compound  case  functional  remark  result
amorphous Ga-Zn oxide (Ga:Zn = 2:1)  O atom (bonded to 3 Ga; 3.71 Å from the defect) at interstitial H (charge +1; as a hydroxyl; nearest metals Ga at 2.4 Å, Zn at 2.5 Å, Ga at 2.5 Å, Ga at 2.6 Å and Zn at 3.3 Å)  r2SCAN  such values missed their lab check; a learned potential made the glass  quadrupole coupling C_Q of ¹⁷O 5.76 MHz; field-gradient asymmetry η 0.30
amorphous-phase Ga2O3  O atom (bonded to 3 Ga; 3.16 Å from the defect) at an O vacancy holding two H (charge 0; as two H on metals; the missing O was bonded to 3 Ga; nearest metals Ga at 1.6 Å, Ga at 2.0 Å, Ga at 2.1 Å, Ga at 3.0 Å and Ga at 3.6 Å)  LAK on r2SCAN geometries  such values missed their lab check; a learned potential made the glass  quadrupole coupling C_Q of ¹⁷O 5.23 MHz
non-crystalline In–Ga–Zn oxide with [In]:[Ga]:[Zn] = 3:2:1  O atom (bonded to 1 In and 2 Ga at 1.84 to 2.23 Å), quenched structure 4, no defects  r2SCAN with semicore states  such values missed their lab check; a learned potential made the glass  quadrupole coupling C_Q of ¹⁷O 4.13 MHz
non-crystalline In–Ga–Zn oxide with [In]:[Ga]:[Zn] = 2:1:2  O atom (bonded to 2 In and 1 Ga; 3.12 Å from the defect) at interstitial H (charge -1; as H on metal; nearest metals Ga at 1.7 Å, In at 1.8 Å, Zn at 3.0 Å, In at 3.0 Å and Zn at 3.1 Å)  r2SCAN  such values missed their lab check; a learned potential made the glass; usually not the lowest form at this charge; includes a lasting rearrangement of the glass  quadrupole coupling C_Q of ¹⁷O 5.23 MHz; field-gradient asymmetry η 0.54
non-crystalline In–Ga–Zn oxide with [In]:[Ga]:[Zn] = 10:1:1  O atom (bonded to 2 In and 2 Zn at 2.01 to 2.19 Å), quenched structure 5, no defects  LAK on r2SCAN geometries  such values missed their lab check; a learned potential made the glass  quadrupole coupling C_Q of ¹⁷O -3.08 MHz
amorphous In-Ga-O with In:Ga = 1:5  O atom (bonded to 1 In and 2 Ga; 2.78 Å from the defect) at an O vacancy (charge +2; the missing O was bonded to 3 Ga; nearest metals Ga at 1.7 Å, Ga at 2.1 Å, Ga at 2.2 Å, Ga at 2.5 Å and Ga at 3.3 Å)  r2SCAN  such values missed their lab check; a learned potential made the glass  quadrupole coupling C_Q of ¹⁷O 5.30 MHz; field-gradient asymmetry η 0.52
non-crystalline In–Ga–Zn oxide with [In]:[Ga]:[Zn] = 1:3:6  O atom (bonded to 1 Ga and 3 Zn; 2.96 Å from the defect) at an O vacancy with one H 3.6 Å away (charge -1; as H on metal; the missing O was bonded to 4 Zn; the metals nearest to the vacant site are Zn at 1.6 Å, In at 1.6 Å, Zn at 1.9 Å, Zn at 3.3 Å and Zn at 3.5 Å)  LAK on r2SCAN geometries  such values missed their lab check; a learned potential made the glass; metals trap two of the electrons, and in HSE06 such forms are almost never as stable as charge +1; the sign means little, as η is near 1  quadrupole coupling C_Q of ¹⁷O -1.94 MHz
amorphous In-Ga-O with In:Ga = 1:1  O atom (bonded to 3 Ga; 1.66 Å from the defect) at interstitial H (charge -1; as a hydroxyl; nearest metals Ga at 2.4 Å, In at 2.5 Å, In at 2.6 Å, Ga at 2.6 Å and Ga at 2.8 Å)  HSE06 on r2SCAN geometries  such values missed their lab check; a learned potential made the glass; it may ionize in a larger cell; metals trap two of the electrons, and in HSE06 such forms are almost never as stable as charge +1; includes a lasting rearrangement of the glass  quadrupole coupling C_Q of ¹⁷O 4.97 MHz
amorphous Ga-Zn oxide (Ga:Zn = 5:1)  O atom (bonded to 3 Ga; 3.20 Å from the defect) at an O vacancy holding one H (charge -1; as H on metal; the missing O was bonded to 2 Ga and 2 Zn; nearest metals Zn at 1.6 Å, Ga at 1.8 Å, Ga at 2.1 Å, Zn at 2.2 Å and Ga at 3.2 Å)  r2SCAN  such values missed their lab check; a learned potential made the glass; metals trap two of the electrons  quadrupole coupling C_Q of ¹⁷O 5.66 MHz; field-gradient asymmetry η 0.12
non-crystalline In–Ga–Zn oxide with [In]:[Ga]:[Zn] = 4:1:1  O atom (bonded to 3 In; 3.54 Å from the defect) at an O vacancy holding two H (charge 0; as two H on metals; the missing O was bonded to 4 In; nearest metals In at 2.1 Å, In at 2.2 Å, In at 2.3 Å, In at 2.4 Å and Ga at 3.2 Å)  r2SCAN  such values missed their lab check; a learned potential made the glass  quadrupole coupling C_Q of ¹⁷O 4.60 MHz; field-gradient asymmetry η 0.28
non-crystalline In–Ga–Zn oxide with [In]:[Ga]:[Zn] = 2:1:3  O atom (bonded to 1 In and 3 Zn; 2.72 Å from the defect) at an O vacancy holding two H (charge +2; as one H on metal and a hydroxyl; the missing O was bonded to 4 In; nearest metals In at 2.2 Å, In at 2.2 Å, In at 2.5 Å, Zn at 3.0 Å and In at 3.1 Å)  LAK on r2SCAN geometries  such values missed their lab check; a learned potential made the glass; includes a lasting rearrangement of the glass  quadrupole coupling C_Q of ¹⁷O -1.81 MHz
amorphous In-Zn-O with In:Zn = 2:1  O atom (bonded to 3 In and 1 Zn at 1.92 to 2.26 Å), quenched structure 5, no defects  LAK on r2SCAN geometries  such values missed their lab check; a learned potential made the glass  quadrupole coupling C_Q of ¹⁷O -1.69 MHz
amorphous In-Ga-O with In:Ga = 3:1  O atom (bonded to 3 In and 1 Ga; 2.85 Å from the defect) at an O vacancy holding one H (charge -1; as H on metal; the missing O was bonded to 3 In and 1 Ga; nearest metals Ga at 1.7 Å, In at 1.9 Å, In at 2.4 Å, In at 2.5 Å and In at 3.6 Å)  r2SCAN  such values missed their lab check; a learned potential made the glass; it may ionize in a larger cell; metals trap two of the electrons, and in HSE06 such forms are almost never as stable as charge +1; the sign means little, as η is near 1  quadrupole coupling C_Q of ¹⁷O -2.56 MHz; field-gradient asymmetry η 0.90
amorphous In-Ga-Zn oxide (In:Ga:Zn = 5:1:3)  O atom (bonded to 2 In and 1 Ga; 3.21 Å from the defect) at an O vacancy (charge 0; the missing O was bonded to 2 In, 1 Ga and 1 Zn; nearest metals In at 1.7 Å, In at 1.9 Å, Zn at 2.6 Å, Ga at 3.2 Å and Ga at 3.3 Å)  LAK on r2SCAN geometries  such values missed their lab check; a learned potential made the glass  quadrupole coupling C_Q of ¹⁷O -2.98 MHz
amorphous In-Ga-O with In:Ga = 1:2  O atom (bonded to 3 In; 3.46 Å from the defect) at an O vacancy (charge 0; the missing O was bonded to 3 Ga; nearest metals Ga at 1.5 Å, In at 2.2 Å, Ga at 2.8 Å, Ga at 2.9 Å and Ga at 3.4 Å)  LAK on r2SCAN geometries  such values missed their lab check; a learned potential made the glass  quadrupole coupling C_Q of ¹⁷O 5.13 MHz
amorphous InGaZnO4  O atom (bonded to 1 In, 1 Ga and 1 Zn; 3.98 Å from the defect) at an O vacancy with one H 4.0 Å away (charge -1; as H on metal; the missing O was bonded to 1 In, 1 Ga and 1 Zn; the metals nearest to the vacant site are Ga at 1.4 Å, In at 1.7 Å, Zn at 2.2 Å, Zn at 3.3 Å and In at 3.5 Å)  HSE06 on r2SCAN geometries  such values missed their lab check; a learned potential made the glass; metals trap two of the electrons, and in HSE06 such forms are almost never as stable as charge +1  quadrupole coupling C_Q of ¹⁷O 5.95 MHz
amorphous In-Ga-Zn oxide (In:Ga:Zn = 3:1:1)  O atom (bonded to 1 In and 2 Zn; 2.60 Å from the defect) at an O vacancy holding one H (charge +1; as H on metal; the missing O was bonded to 3 In and 1 Zn; nearest metals In at 2.1 Å, In at 2.2 Å, Zn at 2.2 Å, In at 2.4 Å and Ga at 2.9 Å)  HSE06 on r2SCAN geometries  such values missed their lab check; a learned potential made the glass  quadrupole coupling C_Q of ¹⁷O 5.42 MHz
non-crystalline In–Ga–Zn oxide with [In]:[Ga]:[Zn] = 1:4:1  O atom (bonded to 2 Ga and 1 Zn; 3.82 Å from the defect) at an O vacancy holding one H (charge +1; as H on metal; the missing O was bonded to 1 In, 1 Ga and 1 Zn; nearest metals Ga at 2.1 Å, Zn at 2.1 Å, In at 2.7 Å, Ga at 2.7 Å and Zn at 3.1 Å)  HSE06 on r2SCAN geometries  such values missed their lab check; a learned potential made the glass  quadrupole coupling C_Q of ¹⁷O 6.46 MHz
amorphous In-Zn-O with In:Zn = 1:5  O atom (bonded to 1 In and 3 Zn; 2.97 Å from the defect) at an O vacancy with one H 4.0 Å away (charge -1; as H on metal; the missing O was bonded to 4 Zn; the metals nearest to the vacant site are In at 1.9 Å, Zn at 2.0 Å, Zn at 2.0 Å, Zn at 2.0 Å and In at 3.2 Å)  HSE06 on r2SCAN geometries  such values missed their lab check; a learned potential made the glass; it may ionize in a larger cell; metals trap two of the electrons, and in HSE06 such forms are almost never as stable as charge +1  quadrupole coupling C_Q of ¹⁷O -3.30 MHz
non-crystalline In–Ga–Zn oxide with [In]:[Ga]:[Zn] = 1:2:1  O atom (bonded to 1 In, 1 Ga and 1 Zn; 3.78 Å from the defect) at an O vacancy holding one H (charge +1; as H on metal; the missing O was bonded to 1 In and 2 Ga; nearest metals Ga at 1.7 Å, In at 2.7 Å, Ga at 2.9 Å, Ga at 3.0 Å and Zn at 3.1 Å)  r2SCAN  such values missed their lab check; a learned potential made the glass  quadrupole coupling C_Q of ¹⁷O -4.91 MHz; field-gradient asymmetry η 0.65
non-crystalline In–Ga–Zn oxide with [In]:[Ga]:[Zn] = 1:3:2  O atom (bonded to 1 In, 1 Ga and 2 Zn; 2.87 Å from the defect) at interstitial H (charge +1; as a hydroxyl; nearest metals Ga at 2.4 Å, Zn at 2.6 Å, In at 3.0 Å, Ga at 3.1 Å and Zn at 3.3 Å)  HSE06 on r2SCAN geometries  such values missed their lab check; a learned potential made the glass  quadrupole coupling C_Q of ¹⁷O 1.80 MHz
amorphous In-Zn-O with In:Zn = 1:1  O atom (bonded to 3 In and 1 Zn; 3.85 Å from the defect) at interstitial H (charge -1; as H on metal; nearest metals Zn at 1.6 Å, In at 2.0 Å, In at 2.7 Å, Zn at 2.7 Å and Zn at 2.8 Å)  HSE06 on r2SCAN geometries  such values missed their lab check; a learned potential made the glass; usually not the lowest form at this charge; includes a lasting rearrangement of the glass  quadrupole coupling C_Q of ¹⁷O -2.48 MHz
amorphous-phase In2O3  O atom (bonded to 4 In; 2.91 Å from the defect) at interstitial H (charge -1; as H on metal; nearest metals In at 1.9 Å, In at 2.7 Å, In at 2.9 Å, In at 3.1 Å and In at 3.2 Å)  LAK on r2SCAN geometries  such values missed their lab check; a learned potential made the glass; usually not the lowest form at this charge  quadrupole coupling C_Q of ¹⁷O 2.27 MHz
non-crystalline In–Ga–Zn oxide with [In]:[Ga]:[Zn] = 1:1:2  O atom (bonded to 1 In, 1 Ga and 1 Zn; 2.69 Å from the defect) at interstitial H (charge +1; as a hydroxyl; nearest metals Zn at 2.5 Å, Zn at 2.5 Å, In at 2.7 Å, In at 2.7 Å and In at 2.7 Å)  r2SCAN  such values missed their lab check; a learned potential made the glass; includes a lasting rearrangement of the glass  quadrupole coupling C_Q of ¹⁷O 4.26 MHz; field-gradient asymmetry η 0.23
amorphous In-Ga-Zn oxide (In:Ga:Zn = 5:1:6)  O atom (bonded to 2 In, 1 Ga and 1 Zn; 2.84 Å from the defect) at an O vacancy with one H 3.2 Å away (charge -1; as H on metal; the missing O was bonded to 1 In, 1 Ga and 1 Zn; the metals nearest to the vacant site are In at 1.7 Å, In at 2.0 Å, In at 2.3 Å, Zn at 2.3 Å and Zn at 3.7 Å)  LAK on r2SCAN geometries  such values missed their lab check; a learned potential made the glass; the structure isn't a minimum in HSE06; metals trap two of the electrons, and in HSE06 such forms are almost never as stable as charge +1  quadrupole coupling C_Q of ¹⁷O 2.99 MHz
amorphous In-Ga oxide (In:Ga = 2:1)  O atom (bonded to 3 In; 3.38 Å from the defect) at interstitial H (charge -1; as a hydroxyl; nearest metals In at 2.1 Å, In at 2.4 Å, In at 2.4 Å, In at 2.7 Å and In at 2.8 Å)  LAK on r2SCAN geometries  such values missed their lab check; a learned potential made the glass; the structure isn't a minimum in HSE06; it may ionize in a larger cell; metals trap two of the electrons, and in HSE06 such forms are almost never as stable as charge +1  quadrupole coupling C_Q of ¹⁷O 4.09 MHz
non-crystalline In–Ga–Zn oxide with [In]:[Ga]:[Zn] = 2:3:1  O atom (bonded to 2 In and 1 Ga at 1.86 to 2.14 Å) (the 3rd highest in coupling of 3 such), quenched structure 3, no defects  LAK on r2SCAN geometries  such values missed their lab check; a learned potential made the glass  quadrupole coupling C_Q of ¹⁷O 3.62 MHz
amorphous Ga-Zn-O with Ga:Zn = 1:1  O atom (of a hydroxyl; neighbours Ga at 1.88 Å (which has 4 O), Ga at 1.90 Å (4 O); H at 1.003 Å; 1.0 Å from the defect) at interstitial H (charge +1; as a hydroxyl; nearest metals Ga at 2.4 Å, Ga at 2.5 Å, Zn at 2.8 Å, Zn at 2.8 Å and Ga at 3.0 Å)  HSE06 on r2SCAN geometries  such values missed their lab check; a learned potential made the glass  quadrupole coupling C_Q of ¹⁷O 7.57 MHz; field-gradient asymmetry η 0.33
non-crystalline In–Ga–Zn oxide with [In]:[Ga]:[Zn] = 4:2:3  O atom (bonded to 2 In, 1 Ga and 1 Zn; 3.04 Å from the defect) at an O vacancy (charge 0; the missing O was bonded to 1 In, 1 Ga and 1 Zn; nearest metals Ga at 1.7 Å, Zn at 1.9 Å, In at 2.4 Å, Zn at 3.0 Å and Zn at 3.5 Å)  r2SCAN  such values missed their lab check; a learned potential made the glass  quadrupole coupling C_Q of ¹⁷O 2.77 MHz; field-gradient asymmetry η 0.72
amorphous Ga-Zn-O with Ga:Zn = 1:5  O atom (bonded to 1 Ga and 2 Zn; 3.69 Å from the defect) at an O vacancy (charge 0; the missing O was bonded to 1 Ga and 3 Zn; nearest metals Ga at 1.6 Å, Zn at 1.7 Å, Zn at 2.6 Å, Zn at 2.8 Å and Ga at 3.2 Å)  r2SCAN  such values missed their lab check; a learned potential made the glass  quadrupole coupling C_Q of ¹⁷O 3.78 MHz; field-gradient asymmetry η 0.70